Al(N(CH3)3) adsorbed on Ir(111) by rev-vdW-DF2 → total net Bader charge summed over the adsorbate atoms 1.97 e, work function shift on adsorption at 1 adsorbate per 1.03 nm² -2.52 eV, top harmonic vibrational frequency of the adsorbed species 3039 cm^-1
the aqueous equilibrium [WO2Cl(OH)(H2O)2] ⇌ [WO2Cl(OH)2(H2O)]⁻ + H⁺ by r²SCAN-D4/SMD//B3LYP-D4 with 12 explicit outer waters (remark: the same calculation in ωB97M-V/SMD missed its lab check; the method's mean absolute error on like measurements is 2.6 log units) → negative base-10 logarithm of the acid dissociation constant at 25 °C -0.2